DFT results

Formula; Symmetry; Functional; Remark; Magnetic moment [μB/atom]
HfFeRh2; Fm-3m; r2SCAN; the magnetic order is undecided; 0.99
BaMgSiS4; P-42m; r2SCAN+rVV10; -; 0.00
AgTiVSe4 (silver titanium vanadium selenide); P2/m; r2SCAN+rVV10; -; 0.29
gypsum (CaSO4·2H2O); -; r2SCAN; -; 0.00
LiAuS (lithium gold sulfide); Fddd; r2SCAN+rVV10; -; 0.00
LaPdGa2; Cmcm; r2SCAN; -; 0.00
Cs4MgP2 (cesium magnesium phosphide); R-3m; r2SCAN+rVV10; -; 0.00
MoP (molybdenum phosphide); P-6m2; r2SCAN; -; 0.00
Y4P3 (yttrium phosphide); Cmmm; r2SCAN+rVV10; -; 0.00
Na3Be2Ge3As; Cmcm; r2SCAN+rVV10; -; 0.00
Cs2Te (cesium telluride); Fm-3m; PBE; -; 0.00
KCuMnF6 (potassium copper manganese fluoride); P2/m; r2SCAN; the magnetic order is undecided; 0.44
Ni6AlP2 (nickel aluminum phosphide); P-62m; r2SCAN; -; 0.00
rocksalt SnSe; -; HSEsol; -; 0.00
YAg2BS4; I-42m; r2SCAN; -; 0.00
KNaTa2O6 (potassium sodium tantalum oxide); R3; r2SCAN; -; 0.00